First-principles data

[GFN1-xTB (tight binding)] 4H-silicon carbide, initialized in the P63mc phase: relative energy E_rel (reference: P3m1 structure) = 9.04 meV atom⁻¹